Crystal  Theory  Remark  Result
non-crystalline C₅₇Si₂₈O₁₀H₅ (density 2.458 g/cm³)  r2SCAN+rVV10  a learned potential made the glass; this method failed its lab check; its conductivities tend to be low  Allen-Feldman thermal conductivity (100 K) 0.408 W/(m K); Allen-Feldman thermal conductivity (150 K) 0.633 W/(m K); Allen-Feldman thermal conductivity (200 K) 0.800 W/(m K); Allen-Feldman thermal conductivity (250 K) 0.920 W/(m K); Allen-Feldman thermal conductivity (400 K) 1.12 W/(m K); Allen-Feldman thermal conductivity (500 K) 1.19 W/(m K)
non-crystalline Te₆₉Sb₁₁Se₁₁S₉  r2SCAN+rVV10  a learned potential made the glass; this method failed its lab check; its conductivities tend to be low  Allen-Feldman thermal conductivity (600 K) 0.147 W/(m K)
non-crystalline Al₂O₃–TiO₂ (43.9 mol% Al₂O₃, 56.1 mol% TiO₂)  r2SCAN+rVV10  a learned potential made the glass; this method failed its lab check; its conductivities tend to be low  Allen-Feldman thermal conductivity (100 K) 0.550 W/(m K); Allen-Feldman thermal conductivity (150 K) 0.864 W/(m K); Allen-Feldman thermal conductivity (200 K) 1.10 W/(m K); Allen-Feldman thermal conductivity (250 K) 1.28 W/(m K); Allen-Feldman thermal conductivity (400 K) 1.57 W/(m K); Allen-Feldman thermal conductivity (500 K) 1.66 W/(m K)
non-crystalline Ge₄₄Se₃₃Si₂₃  r2SCAN+rVV10  a learned potential made the glass; this method failed its lab check; its conductivities tend to be low  Allen-Feldman thermal conductivity (100 K) 0.209 W/(m K); Allen-Feldman thermal conductivity (150 K) 0.230 W/(m K); Allen-Feldman thermal conductivity (200 K) 0.240 W/(m K); Allen-Feldman thermal conductivity (250 K) 0.245 W/(m K); Allen-Feldman thermal conductivity (400 K) 0.251 W/(m K); Allen-Feldman thermal conductivity (500 K) 0.252 W/(m K)
non-crystalline In₂O₃-Ga₂O₃-SnO₂ (molar ratio 41.4:31:27.6)  r2SCAN+rVV10  a learned potential made the glass; this method failed its lab check; its conductivities tend to be low  Allen-Feldman thermal conductivity (100 K) 0.442 W/(m K); Allen-Feldman thermal conductivity (150 K) 0.582 W/(m K); Allen-Feldman thermal conductivity (200 K) 0.678 W/(m K); Allen-Feldman thermal conductivity (250 K) 0.744 W/(m K); Allen-Feldman thermal conductivity (400 K) 0.847 W/(m K); Allen-Feldman thermal conductivity (500 K) 0.877 W/(m K)
amorphous Sb55Ge8S37  r2SCAN+rVV10  a learned potential made the glass; this method failed its lab check; its conductivities tend to be low  Allen-Feldman thermal conductivity (100 K) 0.143 W/(m K); Allen-Feldman thermal conductivity (150 K) 0.153 W/(m K); Allen-Feldman thermal conductivity (200 K) 0.157 W/(m K); Allen-Feldman thermal conductivity (250 K) 0.159 W/(m K); Allen-Feldman thermal conductivity (400 K) 0.161 W/(m K); Allen-Feldman thermal conductivity (500 K) 0.162 W/(m K)
non-crystalline La₀.₄₆Hf₀.₃₈Si₀.₁₆O₁.₆₂N₀.₁  r2SCAN+rVV10  a learned potential made the glass; this method failed its lab check; its conductivities tend to be low  Allen-Feldman thermal conductivity (100 K) 0.375 W/(m K); Allen-Feldman thermal conductivity (150 K) 0.497 W/(m K); Allen-Feldman thermal conductivity (200 K) 0.582 W/(m K); Allen-Feldman thermal conductivity (250 K) 0.642 W/(m K); Allen-Feldman thermal conductivity (400 K) 0.733 W/(m K); Allen-Feldman thermal conductivity (500 K) 0.761 W/(m K)
non-crystalline SiO₂–GeO₂–TiO₂–BaO (50 mol% SiO₂, 22 mol% GeO₂, 22 mol% TiO₂, 6 mol% BaO)  r2SCAN+rVV10  a learned potential made the glass; this method failed its lab check; its conductivities tend to be low  Allen-Feldman thermal conductivity (100 K) 0.392 W/(m K); Allen-Feldman thermal conductivity (150 K) 0.516 W/(m K); Allen-Feldman thermal conductivity (200 K) 0.598 W/(m K); Allen-Feldman thermal conductivity (250 K) 0.656 W/(m K); Allen-Feldman thermal conductivity (400 K) 0.760 W/(m K); Allen-Feldman thermal conductivity (500 K) 0.799 W/(m K)
non-crystalline B₁₉C₆₁H₁₂N₈ (density 2.647 g/cm³)  r2SCAN+rVV10  a learned potential made the glass; the glass is under strong stress; this method failed its lab check; its conductivities tend to be low  Allen-Feldman thermal conductivity (100 K) 0.440 W/(m K); Allen-Feldman thermal conductivity (150 K) 0.822 W/(m K); Allen-Feldman thermal conductivity (200 K) 1.20 W/(m K); Allen-Feldman thermal conductivity (250 K) 1.55 W/(m K); Allen-Feldman thermal conductivity (400 K) 2.28 W/(m K); Allen-Feldman thermal conductivity (500 K) 2.57 W/(m K)
amorphous Zn69W19Ge12 oxide  r2SCAN+rVV10  a learned potential made the glass; this method failed its lab check; its conductivities tend to be low  Allen-Feldman thermal conductivity (100 K) 0.383 W/(m K); Allen-Feldman thermal conductivity (150 K) 0.481 W/(m K); Allen-Feldman thermal conductivity (200 K) 0.544 W/(m K); Allen-Feldman thermal conductivity (250 K) 0.586 W/(m K); Allen-Feldman thermal conductivity (400 K) 0.655 W/(m K); Allen-Feldman thermal conductivity (500 K) 0.677 W/(m K)
an amorphous solid of 31.2% In2O3, 31.2% Ga2O3, 37.5% ZnO by moles  r2SCAN+rVV10  a learned potential made the glass; this method failed its lab check; its conductivities tend to be low  Allen-Feldman thermal conductivity (600 K) 0.872 W/(m K)
amorphous Ga63Zn32Mg5 oxide  r2SCAN+rVV10  a learned potential made the glass; this method failed its lab check; its conductivities tend to be low  Allen-Feldman thermal conductivity (100 K) 0.480 W/(m K); Allen-Feldman thermal conductivity (150 K) 0.623 W/(m K); Allen-Feldman thermal conductivity (200 K) 0.716 W/(m K); Allen-Feldman thermal conductivity (250 K) 0.779 W/(m K); Allen-Feldman thermal conductivity (400 K) 0.877 W/(m K); Allen-Feldman thermal conductivity (500 K) 0.906 W/(m K)
non-crystalline Hf₀.₈Mg₀.₁₂Sr₀.₀₈O₁.₆₄N₀.₁  r2SCAN+rVV10  a learned potential made the glass; this method failed its lab check; its conductivities tend to be low  Allen-Feldman thermal conductivity (100 K) 0.401 W/(m K); Allen-Feldman thermal conductivity (150 K) 0.549 W/(m K); Allen-Feldman thermal conductivity (200 K) 0.663 W/(m K); Allen-Feldman thermal conductivity (250 K) 0.745 W/(m K); Allen-Feldman thermal conductivity (400 K) 0.878 W/(m K); Allen-Feldman thermal conductivity (500 K) 0.918 W/(m K)
non-crystalline Se₄₂As₃₄Ga₂₄  r2SCAN+rVV10  a learned potential made the glass; this method failed its lab check; its conductivities tend to be low  Allen-Feldman thermal conductivity (100 K) 0.170 W/(m K); Allen-Feldman thermal conductivity (150 K) 0.185 W/(m K); Allen-Feldman thermal conductivity (200 K) 0.191 W/(m K); Allen-Feldman thermal conductivity (250 K) 0.194 W/(m K); Allen-Feldman thermal conductivity (400 K) 0.198 W/(m K); Allen-Feldman thermal conductivity (500 K) 0.199 W/(m K)
non-crystalline Al₂O₃-MgO-Ta₂O₅ (molar ratio 70.2:24.6:5.3)  r2SCAN+rVV10  a learned potential made the glass; this method failed its lab check; its conductivities tend to be low  Allen-Feldman thermal conductivity (600 K) 1.66 W/(m K)
non-crystalline MgO–Al₂O₃–HfO₂ (47.9 mol% MgO, 22.7 mol% Al₂O₃, 29.4 mol% HfO₂)  r2SCAN+rVV10  a learned potential made the glass; this method failed its lab check; its conductivities tend to be low  Allen-Feldman thermal conductivity (600 K) 1.27 W/(m K)
amorphous Al55La23Mg22 oxynitride with 7% N  r2SCAN+rVV10  a learned potential made the glass; this method failed its lab check; its conductivities tend to be low  Allen-Feldman thermal conductivity (600 K) 1.18 W/(m K)
non-crystalline C₂₄N₃₂Si₄₄ (density 2.489 g/cm³)  r2SCAN+rVV10  a learned potential made the glass; this method failed its lab check; its conductivities tend to be low  Allen-Feldman thermal conductivity (600 K) 1.36 W/(m K)
non-crystalline H₇N₁₄Si₇₉ (density 2.344 g/cm³)  r2SCAN+rVV10  a learned potential made the glass; this method failed its lab check; its conductivities tend to be low  Allen-Feldman thermal conductivity (600 K) 0.778 W/(m K)
non-crystalline C₈₁H₁₉ (density 2.819 g/cm³)  r2SCAN+rVV10  a learned potential made the glass; the glass is under strong stress; this method failed its lab check; its conductivities tend to be low  Allen-Feldman thermal conductivity (600 K) 3.06 W/(m K)
non-crystalline SiO₀.₃₅N₁.₁  r2SCAN+rVV10  a learned potential made the glass; this method failed its lab check; its conductivities tend to be low  Allen-Feldman thermal conductivity (100 K) 0.484 W/(m K); Allen-Feldman thermal conductivity (150 K) 0.787 W/(m K); Allen-Feldman thermal conductivity (200 K) 1.02 W/(m K); Allen-Feldman thermal conductivity (250 K) 1.21 W/(m K); Allen-Feldman thermal conductivity (400 K) 1.53 W/(m K); Allen-Feldman thermal conductivity (500 K) 1.64 W/(m K)
non-crystalline Al₂O₃–GeO₂ (57.5 mol% Al₂O₃, 42.5 mol% GeO₂)  r2SCAN+rVV10  a learned potential made the glass; this method failed its lab check; its conductivities tend to be low  Allen-Feldman thermal conductivity (100 K) 0.485 W/(m K); Allen-Feldman thermal conductivity (150 K) 0.738 W/(m K); Allen-Feldman thermal conductivity (200 K) 0.930 W/(m K); Allen-Feldman thermal conductivity (250 K) 1.07 W/(m K); Allen-Feldman thermal conductivity (400 K) 1.31 W/(m K); Allen-Feldman thermal conductivity (500 K) 1.39 W/(m K)
amorphous Nb50Zr50 oxide  r2SCAN+rVV10  a learned potential made the glass; this method failed its lab check; its conductivities tend to be low  Allen-Feldman thermal conductivity (100 K) 0.432 W/(m K); Allen-Feldman thermal conductivity (150 K) 0.606 W/(m K); Allen-Feldman thermal conductivity (200 K) 0.731 W/(m K); Allen-Feldman thermal conductivity (250 K) 0.821 W/(m K); Allen-Feldman thermal conductivity (400 K) 0.968 W/(m K); Allen-Feldman thermal conductivity (500 K) 1.01 W/(m K)
non-crystalline GeO₂-SiO₂ (molar ratio 55:45)  r2SCAN+rVV10  a learned potential made the glass; the cells have voids; this method failed its lab check; its conductivities tend to be low  Allen-Feldman thermal conductivity (100 K) 0.393 W/(m K); Allen-Feldman thermal conductivity (150 K) 0.499 W/(m K); Allen-Feldman thermal conductivity (200 K) 0.562 W/(m K); Allen-Feldman thermal conductivity (250 K) 0.605 W/(m K); Allen-Feldman thermal conductivity (400 K) 0.681 W/(m K); Allen-Feldman thermal conductivity (500 K) 0.708 W/(m K)
non-crystalline Hf₀.₅Ba₀.₂₄Si₀.₁₈Zr₀.₀₈O₁.₂₄N₀.₃₅  r2SCAN+rVV10  a learned potential made the glass; this method failed its lab check; its conductivities tend to be low  Allen-Feldman thermal conductivity (100 K) 0.316 W/(m K); Allen-Feldman thermal conductivity (150 K) 0.411 W/(m K); Allen-Feldman thermal conductivity (200 K) 0.481 W/(m K); Allen-Feldman thermal conductivity (250 K) 0.533 W/(m K); Allen-Feldman thermal conductivity (400 K) 0.619 W/(m K); Allen-Feldman thermal conductivity (500 K) 0.646 W/(m K)
non-crystalline Se₄₀Ge₂₉Te₁₇Ga₁₄  r2SCAN+rVV10  a learned potential made the glass; this method failed its lab check; its conductivities tend to be low  Allen-Feldman thermal conductivity (600 K) 0.184 W/(m K)
non-crystalline Si₀.₇₉Al₀.₂₁O₀.₅₈N₀.₈₇  r2SCAN+rVV10  a learned potential made the glass; this method failed its lab check; its conductivities tend to be low  Allen-Feldman thermal conductivity (600 K) 1.60 W/(m K)
non-crystalline TiO₂–Ta₂O₅–Nb₂O₅–TeO₂ (57.1 mol% TiO₂, 14.9 mol% Ta₂O₅, 4.2 mol% Nb₂O₅, 23.8 mol% TeO₂)  r2SCAN+rVV10  a learned potential made the glass; this method failed its lab check; its conductivities tend to be low  Allen-Feldman thermal conductivity (600 K) 0.927 W/(m K)
non-crystalline HfO₂–Ta₂O₅ (82.4 mol% HfO₂, 17.6 mol% Ta₂O₅)  r2SCAN+rVV10  a learned potential made the glass; this method failed its lab check; its conductivities tend to be low  Allen-Feldman thermal conductivity (600 K) 0.946 W/(m K)
non-crystalline SiO₂–Al₂O₃–Y₂O₃ (52.9 mol% SiO₂, 25.7 mol% Al₂O₃, 21.3 mol% Y₂O₃)  r2SCAN+rVV10  a learned potential made the glass; this method failed its lab check; its conductivities tend to be low  Allen-Feldman thermal conductivity (600 K) 1.06 W/(m K)
non-crystalline C₉₂H₈ (density 2.359 g/cm³)  r2SCAN+rVV10  a learned potential made the glass; this method failed its lab check; its conductivities tend to be low  Allen-Feldman thermal conductivity (100 K) 0.438 W/(m K); Allen-Feldman thermal conductivity (150 K) 0.805 W/(m K); Allen-Feldman thermal conductivity (200 K) 1.17 W/(m K); Allen-Feldman thermal conductivity (250 K) 1.50 W/(m K); Allen-Feldman thermal conductivity (400 K) 2.22 W/(m K); Allen-Feldman thermal conductivity (500 K) 2.51 W/(m K)
non-crystalline TiO₂–Ta₂O₅–Al₂O₃ (65.8 mol% TiO₂, 20.8 mol% Ta₂O₅, 13.4 mol% Al₂O₃)  r2SCAN+rVV10  a learned potential made the glass; this method failed its lab check; its conductivities tend to be low  Allen-Feldman thermal conductivity (600 K) 1.12 W/(m K)